HSE06 on r2SCAN geometries predicts that an H atom (of a hydroxyl; nearest O at 0.981 and 1.96 Å; its O has Ga at 1.84 Å (which has 4 O), Zn at 2.05 Å (4 O)) at interstitial H (charge +1; as a hydroxyl; nearest metals Ga at 2.4 Å, Zn at 2.5 Å, Ga at 3.1 Å, Ga at 3.2 Å and Ga at 3.3 Å) in amorphous 1:4:1 indium-gallium-zinc oxide (remark: such values missed their lab check, which had only other elements; a learned potential made the glass; includes a lasting rearrangement of the glass) has a quadrupole coupling C_Q of ²H of 0.247 MHz and a field-gradient asymmetry η of 0.10.
HSE06 on r2SCAN geometries predicts that an H atom (neighbours In at 1.75 Å (which has 4 O), In at 2.45 Å (5 O); nearest O at 2.69 and 2.72 Å) at an O vacancy holding two H (charge 0; as two H on metals; the missing O was bonded to 4 In; nearest metals In at 2.1 Å, In at 2.3 Å, In at 2.4 Å, In at 2.8 Å and Zn at 3.7 Å) in amorphous oxide of In and Zn in the atomic ratio 2:1 (remark: such values missed their lab check, which had only other elements; a learned potential made the glass) has a quadrupole coupling C_Q of ²H of 0.060 MHz and a field-gradient asymmetry η of 0.10.
LAK on r2SCAN geometries predicts that an H atom (neighbours Ga at 1.58 Å (which has 3 O), Ga at 2.10 Å (4 O); nearest O at 2.48 and 2.59 Å) at an O vacancy holding one H (charge +1; as H on metal; the missing O was bonded to 2 Ga and 1 Zn; nearest metals Ga at 1.7 Å, Zn at 2.2 Å, Ga at 2.2 Å, Zn at 2.8 Å and Ga at 3.2 Å) in amorphous 2:3:1 indium-gallium-zinc oxide (remark: such values missed their lab check, which had only other elements; a learned potential made the glass; includes a lasting rearrangement of the glass) has a quadrupole coupling C_Q of ²H of 0.085 MHz and a field-gradient asymmetry η of 0.10.
r2SCAN gives an H atom (of a hydroxyl; nearest O at 0.977 and 2.31 Å; its O has Ga at 1.89 Å (which has 4 O), Zn at 2.15 Å (4 O), Zn at 2.15 Å (5 O)) at interstitial H (charge +1; as a hydroxyl; nearest metals Ga at 2.3 Å, Zn at 2.6 Å, Zn at 2.6 Å, Ga at 3.1 Å and Zn at 3.1 Å) in amorphous oxide of Ga and Zn in the atomic ratio 2:1 (remark: such values missed their lab check, which had only other elements; a learned potential made the glass) a quadrupole coupling C_Q of ²H of 0.264 MHz and a field-gradient asymmetry η of 0.08.
HSE06 on r2SCAN geometries gives an H atom (neighbours Zn at 1.66 Å (which has 3 O), In at 1.92 Å (5 O); nearest O at 2.33 and 2.38 Å) at an O vacancy with one H 4.1 Å away (charge -1; as H on metal; the missing O was bonded to 2 In and 2 Zn; the metals nearest to the vacant site are Zn at 1.6 Å, In at 1.8 Å, In at 2.5 Å, In at 3.1 Å and Zn at 3.3 Å) in amorphous oxide of In and Zn in the atomic ratio 1:1 (remark: such values missed their lab check, which had only other elements; a learned potential made the glass; metals trap two of the electrons, and in HSE06 such forms are almost never as stable as charge +1) a quadrupole coupling C_Q of ²H of 0.073 MHz and a field-gradient asymmetry η of 0.24.
HSE06 on r2SCAN geometries gives an H atom (of a hydroxyl; nearest O at 0.979 and 1.84 Å; its O has Ga at 1.88 Å (which has 4 O), Ga at 1.93 Å (5 O)) at an O vacancy holding two H (charge +2; as one H on metal and a hydroxyl; the missing O was bonded to 3 Ga; nearest metals Ga at 1.9 Å, Ga at 2.3 Å, Ga at 2.5 Å, Ga at 2.7 Å and Ga at 2.9 Å) in a-Ga2O3 (remark: such values missed their lab check, which had only other elements; a learned potential made the glass) a quadrupole coupling C_Q of ²H of 0.249 MHz and a field-gradient asymmetry η of 0.10.
HSE06 on r2SCAN geometries predicts that an H atom (neighbours Zn at 1.88 Å (which has 4 O), In at 1.89 Å (4 O); nearest O at 2.73 and 3.15 Å) at two interstitial H from a split H2 (charge 0; as one H on metal and a hydroxyl; the metals nearest to either H are Zn at 1.9 Å, In at 1.9 Å, Ga at 2.4 Å, In at 2.5 Å and Zn at 3.2 Å) in InGaZnO4 (amorphous, low density, 4.75 g/cm³) (remark: such values missed their lab check, which had only other elements; a learned potential made the glass) has a quadrupole coupling C_Q of ²H of 0.050 MHz and a field-gradient asymmetry η of 0.21.
r2SCAN gives an H atom (of a hydroxyl; nearest O at 1.000 and 1.59 Å; its O has Ga at 2.08 Å (which has 5 O), Ga at 2.13 Å (5 O), In at 2.20 Å (6 O)) at interstitial H (charge +1; as a hydroxyl; nearest metals In at 2.5 Å, In at 2.5 Å, In at 2.7 Å, Ga at 2.7 Å and Ga at 2.7 Å) in amorphous In-Ga oxide (In:Ga = 1:2) (remark: such values missed their lab check, which had only other elements; a learned potential made the glass) a quadrupole coupling C_Q of ²H of 0.188 MHz and a field-gradient asymmetry η of 0.06.
LAK on r2SCAN geometries gives an H atom (of a hydroxyl; nearest O at 0.993 and 1.62 Å; its O has In at 2.23 Å (which has 5 O), In at 2.27 Å (6 O), In at 2.42 Å (6 O)) at interstitial H (charge -1; as a hydroxyl; nearest metals In at 2.6 Å, In at 2.7 Å, In at 2.7 Å, In at 2.8 Å and In at 2.9 Å) in a-In2O3 (remark: such values missed their lab check, which had only other elements; a learned potential made the glass; it may ionize in a larger cell; metals trap two of the electrons, and in HSE06 such forms are almost never as stable as charge +1; includes a lasting rearrangement of the glass) a quadrupole coupling C_Q of ²H of 0.205 MHz and a field-gradient asymmetry η of 0.00.
HSE06 on r2SCAN geometries predicts that an H atom (of a hydroxyl; nearest O at 0.975 and 2.15 Å; its O has Ga at 1.86 Å (which has 4 O), Zn at 2.00 Å (4 O)) at interstitial H (charge +1; as a hydroxyl; nearest metals Ga at 2.4 Å, Zn at 2.4 Å, Ga at 2.9 Å, Zn at 3.0 Å and In at 3.3 Å) in amorphous In-Ga-Zn oxide (In:Ga:Zn = 2:1:2) (remark: such values missed their lab check, which had only other elements; a learned potential made the glass) has a quadrupole coupling C_Q of ²H of 0.270 MHz and a field-gradient asymmetry η of 0.07.
LAK on r2SCAN geometries predicts that an H atom (of a hydroxyl; nearest O at 0.989 and 1.76 Å; its O has Ga at 1.96 Å (which has 5 O), In at 2.13 Å (6 O)) at interstitial H (charge +1; as a hydroxyl; nearest metals Ga at 2.5 Å, Ga at 2.6 Å, In at 2.7 Å, Ga at 3.2 Å and Ga at 3.4 Å) in amorphous oxide of In and Ga in the atomic ratio 1:5 (remark: such values missed their lab check, which had only other elements; a learned potential made the glass; includes a lasting rearrangement of the glass) has a quadrupole coupling C_Q of ²H of 0.219 MHz and a field-gradient asymmetry η of 0.12.
HSE06 on r2SCAN geometries predicts that an H atom (of a hydroxyl; nearest O at 0.996 and 1.51 Å; its O has Zn at 1.93 Å (which has 5 O), In at 2.08 Å (6 O)) at interstitial H (charge +1; as a hydroxyl; nearest metals In at 2.6 Å, In at 2.6 Å, Zn at 2.7 Å, In at 2.8 Å and In at 3.3 Å) in amorphous 10:1:1 indium-gallium-zinc oxide (remark: such values missed their lab check, which had only other elements; a learned potential made the glass) has a quadrupole coupling C_Q of ²H of 0.192 MHz and a field-gradient asymmetry η of 0.08.